## NiAl(110) (clean surface), surface Ni atom (bonded to 6 Al and 3 Ni, and to C of the adsorbate; level with the adsorbate-free surface's top heavy atom) beside intact adsorbed acetone, coverage 1.08 × 10¹⁴ cm⁻²
PBEsol ΔSCF on r²SCAN+rVV10 geometries results
remark: its lab check passed, but had no case like this
Ni 2p3/2 binding energy (referenced to the Fermi level, calibrated to one measured line): 852.86 eV
Ni 2p3/2 BE shift from the substrate signal: -0.01 eV

## self-trapped holes (a peroxide at charge +2) in amorphous In-Ga-Zn oxide (In:Ga:Zn = 1:1:2), on atoms within a few Å of an O site at the top of the valence band, originally bonded to Zn at 1.93 Å, Zn at 1.97 Å, Zn at 1.98 Å, Zn at 2.04 Å
HSE06 results
remark: a learned potential made the glass; not checked against measurements, and a related check on crystals missed; a single hole may be bound too weakly; one site in one model
Ec − ε(2+/+): 1.20 eV
Ec − ε(+/0): 2.27 eV
ε(2+/+) − Ev: 1.36 eV
ε(+/0) − Ev: 0.29 eV

## polar orthorhombic (Pca21) ZrO2 with N on 3.12% of the anion sites and compensating vacancies on 1.56% of the O sites, (001) film at +2% biaxial strain, Zr32O61N2 cell
PBEsol results
remark: not checked against measurements
εr^S (static, mean): 28.7
low-frequency dielectric constant along the growth direction at constant strain: 29.8
one third of the trace of the optical dielectric tensor: 5.60
ε11^S (static, a = long axis): 24.3
constant-strain static dielectric constant, b-axis component: 32.1
static dielectric constant parallel to the polarization axis c at constant strain: 29.8

## initially unpassivated tungsten (110) surface with chlorine adsorbed to an areal density of 7.1 atoms/nm², removal of one surface atom as WCl5(g), surface area of 0.85 nm² per cell
RPBE//r²SCAN+rVV10 results
remark: not checked against measurements; an upper bound
removal energy of the most easily removed site found, with surface species providing any ligands: 7.51 eV

## amorphous InGaZnO_x (In/Ga/Zn molar ratio 1/1/4), H atom (of a hydroxyl; nearest O at 0.979 and 1.72 Å; its O has Zn at 1.96 Å (which has 4 O), Zn at 1.99 Å (5 O), In at 2.21 Å (4 O)) at interstitial H (charge -1; as a hydroxyl; nearest metals Zn at 2.4 Å, Zn at 2.6 Å, Zn at 2.6 Å, Ga at 2.7 Å and In at 2.7 Å)
r2SCAN results
remark: such values missed their lab check, which had only other elements; a learned potential made the glass; the structure isn't a minimum in HSE06; it may ionize in a larger cell; metals trap two of the electrons, and in HSE06 such forms are almost never as stable as charge +1
C_Q (e²qQ/h) of ²H: 0.239 MHz
η (EFG): 0.03

## amorphous Al2O3 with a surface OH density of 7.2 nm⁻², C atom (in C2H6ClSi; bonded to 3 H and Si; one of 2 alike) of reacted SiMe2Cl2 (split into C2H6ClSi (on O) and Cl (with no bond to the surface)), coverage 0.90 × 10¹⁴ cm⁻²
r²SCAN+rVV10 results
remark: one small patch, and a learned potential made the glass; the surface is metastable, as it has a lower form; other products may be lower
carbon–hydrogen bond length: 1.09 Å
carbon–silicon bond length: 1.84 Å
vertical distance above the highest heavy atom of the adsorbate-free surface: 0.5 Å

## amorphous InGaZnO4 of low density (5.24 g/cm³), O atom (bonded to 1 In, 1 Ga and 1 Zn; 4.00 Å from the defect) at interstitial H (charge -1; as a hydroxyl; nearest metals Zn at 2.5 Å, In at 2.7 Å, Zn at 2.7 Å, Ga at 3.0 Å and Zn at 3.2 Å)
r2SCAN results
remark: not checked against measurements; a learned potential made the glass; metals trap two of the electrons, and in HSE06 such forms are almost never as stable as charge +1; includes a lasting rearrangement of the glass; without the cell's charged background, about 0.2 eV higher per unit of positive charge; with the core hole its sign may differ
O 1s binding energy shift in the initial-state approximation, relative to the O mean in the pristine film: -0.66 eV
ΔEB(O 1s, initial state) with respect to the same site in the defect-free cell: -0.28 eV

## Mg/Zr co-substituted wurtzite-type AlN with cation fractions x_Mg = 25% and x_Zr = 25% and the dopants successively filling adjacent cation planes normal to [0001], Al24Mg12Zr12N48 supercell, cell relaxed to zero stress, no domain walls
r²SCAN+rVV10 results
remark: not checked against measurements
elastic stiffness constant C11: 270 GPa
elastic stiffness constant C12: 111 GPa
elastic stiffness constant C13: 118 GPa
elastic stiffness constant C33: 235 GPa
elastic stiffness constant C44: 60 GPa